amorphous SiO2 surface with OH at an areal density of 4.1 nm⁻², I atom (in I2Ti; bonded to Ti; one of 2 alike) of the adsorbed product of the step O-H* + O-TiI3* → (O)2TiI2* + HI (earlier: TiI4 binds at O-H and loses I as HI), areal coverage of 0.69 per square nanometer by PBEsol ΔSCF on r²SCAN+rVV10 geometries (remark: not checked against measurements; one small patch, and a learned potential made the glass; the surface is metastable, as it has a lower form; the product may have lower forms) => core-level I 3d5/2 binding-energy shift (relative to I bonded to Ti in gaseous titanium tetraiodide) -0.58 eV
gaseous iodoethane (EtI), I atom (bonded to C), isolated molecule by all-electron r²SCAN ΔSCF on r²SCAN+rVV10 geometries => I 3d5/2 binding energy shift relative to I bonded to H in gas-phase HI -1.19 eV
clean (010) face of orthorhombic NiSi (Pnma, shortest axis b), I atom (bonded to 2 Ni of the surface) of reacted TiI4 (split into I2Ti (on Ni and Si), I (on Si) and I (on Ni)), areal coverage of 0.89 per square nanometer by r²SCAN ΔSCF on r²SCAN+rVV10 geometries (remark: not checked against measurements; the thin slab distorts; the surface is metastable, as it has a lower form; other products may be lower) => core-level I 3d5/2 binding-energy shift (relative to I bonded to Ti in gaseous titanium tetraiodide, after adding the adsorbate-free surface's work function) -2.55 eV, initial-state part of the I 3d5/2 shift (relative to I bonded to Ti in gaseous titanium tetraiodide, after adding the adsorbate-free surface's work function) -0.21 eV, final-state (screening) part of the I 3d5/2 shift (relative to I bonded to Ti in gaseous titanium tetraiodide, after adding the adsorbate-free surface's work function) -2.34 eV